r2SCAN+rVV10 run on SnSb2Se3S (Immm) finished: volumetric mass density = 5.75 g/cm3, energy relative to the most stable decomposition products = 148 meV per atom, cohesive energy = 3.10 eV per atom, DOS at E_F = 0.22 per eV per atom
r2SCAN+U run on BiWO4 (P2/c) finished: volumetric mass density = 9.60 g/cm3
r2SCAN+rVV10 run on ScS2 (P21/c) finished: volumetric mass density = 3.46 g/cm3, energy relative to the most stable decomposition products = 140 meV per atom, cohesive energy = 5.16 eV per atom
r²SCAN run on Ti3Nb2Mn5 (P-3m1) finished: volumetric mass density = 6.90 g/cm3, cohesive energy = 4.35 eV per atom, DOS at E_F = 0.576 per eV per atom
r2SCAN+U run on NiCr3O6 (P-1) finished: volumetric mass density = 5.34 g/cm3, energy relative to the most stable decomposition products = 28 meV per atom
r2SCAN+rVV10 run on Bi2GaSnTe6 (P-1) finished: volumetric mass density = 6.74 g/cm3, energy relative to the most stable decomposition products = 41 meV per atom, cohesive energy = 2.91 eV per atom
r2SCAN+rVV10 run on CuSnP (P-3m1) finished: volumetric mass density = 6.49 g/cm3, energy relative to the most stable decomposition products = 71 meV per atom, cohesive energy = 3.74 eV per atom, DOS at E_F = 0.34 per eV per atom
r2SCAN+rVV10 run on InSnSiSb (Pm) finished: volumetric mass density = 5.17 g/cm3, energy relative to the most stable decomposition products = 69 meV per atom, cohesive energy = 3.46 eV per atom, DOS at E_F = 0.03 per eV per atom
r2SCAN+rVV10 run on Na4MgWO6 (P-1) finished: volumetric mass density = 4.91 g/cm3, energy relative to the most stable decomposition products = 1 meV per atom, cohesive energy = 5.00 eV per atom
r2SCAN+U run on Cu2GeSiO6 (Pmma) finished: volumetric mass density = 4.56 g/cm3, energy relative to the most stable decomposition products = 28 meV per atom
r2SCAN+rVV10 run on TiGeNbTe4 (P1) finished: volumetric mass density = 6.51 g/cm3, energy relative to the most stable decomposition products = 40 meV per atom, cohesive energy = 4.27 eV per atom
r²SCAN run on Al2B5 (Cmmm) finished: volumetric mass density = 2.90 g/cm3, energy relative to the most stable decomposition products = 35 meV per atom, cohesive energy = 5.48 eV per atom, DOS at E_F = 0.14 per eV per atom